Simulation summary

hybrid DFT (HSE06) gives Cu2MgGeSe4 (I-42m, tetragonal) a theoretical minimum vertical gap between the valence and conduction bands of 1.28 eV, a theoretical E_g (with SOC) of 1.21 eV, a density of 4.90 g cm⁻³ and a signed distance to the hull of all other phases (positive above) of -4 meV/atom. DFT (r2SCAN) gives a dilute Cu impurity in MnFe4Ga (P-1, triclinic) a ΔH_sol(Cu) of 0.15 eV, a solution energy of Cu referenced to its chemical potential at saturation of 0.40 eV, a ΔV per Cu atom of -2.7 Å³ and an enthalpy of solution at saturation relative to that from the pure element of 0.25 eV. DFT (r2SCAN) predicts that Hf7TiO16 (P2) has an electronic contribution to the dielectric constant from r2SCAN of 4.63. DFT (r2SCAN) gives HfCu (Cmcm, orthorhombic) a formation energy from the elements of -0.1 eV per atom. DFT (r2SCAN) gives the (01-12) surface of Ta6Fe7 (R-3m) a γ_surf of 3.0 J/m². r2SCAN+rVV10 predicts that Li2In2GeSe6 (Cc) has a density of 4.63 g cm⁻³, a signed distance to the hull of all other phases (positive above) of 5 meV/atom and a cohesive energy of 3.44 eV per atom. In the lab, it shows a density of 4.642 g/cm³ (monoclinic, X-ray density). r2SCAN+rVV10 gives a neutral vacant Fe site (Va_Fe) in Sc2Fe3Ru (P6_3/mmc, hexagonal) a vacancy-induced Δμ_tot of -1.35 μ_B. hybrid DFT (HSE06) predicts that silver plumbite (C2/c, monoclinic) has a theoretical band gap of 2.2 eV. DFT (r2SCAN) gives the (100) surface of Sc3CoC4 (Immm) an electron work function of 3.7 eV. DFT (r2SCAN) gives the (211) facet of PbPtSe (P2_13, cubic) a γ_surf of 0.7 J/m². DFT (r2SCAN) gives the (100) facet of La2Sb (I4/mmm, tetragonal) an electron work function of 2.9 eV. DFT (r2SCAN) gives GdFeNi4 (Cmmm) a formation energy from the elements of -0.3 eV per atom. DFT (r2SCAN) predicts that the (151) facet of La2TlN (Cmcm, orthorhombic) has an electron work function of 2.6 eV. DFT (r2SCAN) gives SrPt2Bi2 (P2_1/m, monoclinic) a formation energy from the elements of -0.6 eV per atom. DFT-LDA predicts that MnAl6 (Cmcm, orthorhombic) has a bulk modulus K of 114 GPa. DFT (r2SCAN) gives Sc2Ni3IrSi4 (P4mm, tetragonal) a shear modulus G of 55 GPa and a Young's modulus E of 149 GPa. r2SCAN+U+rVV10 gives α-cobalt metavanadate (C2/m, monoclinic) a formation energy from the elements of -2.1 eV per atom. DFT (r2SCAN) gives the (-112) facet of BaCaGdBiO6 (P-1, triclinic) a γ_surf of 1.0 J/m². DFT (r2SCAN) predicts that CuZnZrTe3 (C2/m, monoclinic) has a magnetic moment per atom of 0.0 μB per atom. DFT (r2SCAN) gives the (102) facet of Fe2Co (I4/mmm, tetragonal) an electron work function of 4.5 eV. DFT (r2SCAN) predicts that DyRu2B (Pnma, orthorhombic) (remark: 4f moments left out) has a magnetic moment per atom of 0.0 μB per atom. DFT (r2SCAN) predicts that the (110) facet of TlAgPbAs2S5 (P-1, triclinic) has a γ_surf of 0.2 J/m². hybrid DFT (HSE06) gives Li5ICl4 (R-3m) a theoretical band gap of 4.2 eV. DFT (PBEsol) gives Pt5Ge2 (C2/c) a shear modulus G of 49 GPa and a Young's modulus E of 135 GPa.